DFT results

formula  symmetry  case  functional  remark  result
trigonal Sc₂Ge₂Te₅  P3̄m1  V(Te)× (next to 3 Sc), 36-atom supercell, referenced to the pure elements  DFT (LDA)  doubtful: it includes the strain energy of another functional's geometry  E_f 3.56 eV
trigonal Nb₂Mn(0001) slab  P3̄m1  11.4 Å slab  DFT-PBEsol  doubtful  work function Φ 3.03 eV
Bi₂Sb₄Se₃Te₆  -  Sn(Sb) (site 1 of 2) in a sheet, 12.5% Sn doping  DFT-PBE  -  work function Φ 4.91 eV
trigonal ordered In₀.₂₅Ga₀.₇₅Se₀.₂₅S₀.₇₅  P3m1  P(Se), 1/4 substitution  PBE0+D3(BJ)  -  calculated electronic gap between occupied and empty levels 0.000 eV